| formula | symmetry | case | functional | remark | result |
|---|---|---|---|---|---|
| GaAlPSb | Cm | - | r2SCAN+rVV10 | - | hole mass (harmonic mean over directions) 0.259 m_e |
| In2Ga2Al3N7 | R3m | Ge substituting for Ga (site 1 of 2), 1 in 6 | MS-PBEl | doubtful | calculated widest gap near the Fermi level 0.333 eV |
| AgSCO₃F₃ | R3̄ | 2D slab, 1L | PBEsol+D3(BJ) | - | ionization potential 6.2 eV |
| PtAgBi₂O₆ | R3 | Ag_Bi⁰ center (site 2 of 2), 30-atom supercell, referenced to the pure elements | r2SCAN meta-GGA | doubtful: it includes the strain energy of another functional's geometry | formation energy 2.7 eV |
| BaSrAg₂Zn₂ | P3̄m1 | (112̄0) surface plane, t_film = 9.2 Å | DFT (PBEsol) | - | surface energy 0.7 J/m2 |
| HfPdCuGa | F4̄3m | (110) surface plane, t_film = 8.8 Å | r2SCAN+SOC | - | calculated band gap 0.0 eV |
| BaPd5Ga2 | Immm | - | r2SCAN meta-GGA | - | volume 19 Å³/atom |
| Rb₂NiBr₅ | I4mm | - | DFT (PBEsol) | - | volume 33 Å³/atom |
| AgSn2Sb3 | Cc | neutral Sb vacancy (site 3 of 3), 36-atom cell | r2SCAN meta-GGA | - | density of states within about 0.4 eV of the Fermi level 0.213 states/eV per atom |
| Rb₄Hg₂O | C2/m | (010) surface plane, t_film = 4.2 Å | DFT-LDA | doubtful: it includes the strain energy of another functional's geometry | surface energy 0.2 J/m2 |
| Ni₃Fe | P6₃/mmc | (0001) surface plane, t_film = 8.0 Å | HSE06 hybrid DFT | doubtful: the result may have an error that comes from the set-up or the analysis | work function 4.7 eV |
| Y₂IrNi₃ | R3̄m | - | DFT (PBEsol) | - | density of states within about 0.4 eV of the Fermi level 0.811 states/eV per atom |
| RuCo₄Ni₃ | Pmm2 | (110) surface plane, t_film = 4.1 Å | PBEsol+DMFT | - | largest lasting moment of a d shell in the paramagnet 1.278 μB; largest instantaneous moment of a d shell 1.761 μB; mass enhancement of the quasiparticles 2.615 |
| Bi₂S₂Se | - | 2D slab | DFT-LDA | - | electron affinity 5.4 eV |
| RbGaP | C2/m | (010) surface plane, t_film = 4.0 Å | r2SCAN meta-GGA | - | surface energy 0.3 J/m2 |
| In₂GaSe₂S | P3m1 | V_In⁰ center (next to 1 Ga and 3 S), 36-atom supercell, referenced to the pure elements | DFT-LDA | doubtful: it includes the strain energy of another functional's geometry | formation energy 3.5 eV |
| Fr4OCl2 | I4/mmm | (100) surface, 5.8 Å film | HISS | - | calculated band gap 2.3 eV |
| Mg₅Sc₄ | I4/mmm | (110) surface plane, t_film = 13.3 Å | DFT (PBEsol) | - | density of states within about 0.2 eV of the Fermi level 1.351 states/eV per atom |
| MnFe₃Zn₂Al₂ | Fmmm | - | DFT (PBEsol) | - | formation energy -0.1 eV/atom |
| LiPF₆ (lithium hexafluorophosphate) | Fm3̄m | (110) surface plane, t_film = 12.9 Å | DFT (PBEsol) | - | surface energy 0.2 J/m2 |
| Mg₂Ga₃AlO₈ | R3m | Mg_Ga⁰ center, 28 atoms per supercell | TASK | - | net spin moment of the cell 0.999 μB; largest spin moment on one atom 0.283 μB |
| Ca₂CuF₈ | C2/m | (100) surface plane, t_film = 8.9 Å | DFT (PBEsol) | - | surface energy 0.5 J/m2 |
| YScPt₂ | Fm3̄m | (110) surface plane, t_film = 9.5 Å | HSEsol | - | work function 3.3 eV |
| Co₃PtPd | R3m | (112̄0) surface plane, t_film = 9.2 Å | DFT-LDA | - | density of states within about 0.2 eV of the Fermi level 1.176 states/eV per atom; spin polarisation near the Fermi level -67.19 %; largest spin moment on one atom 1.962 μB |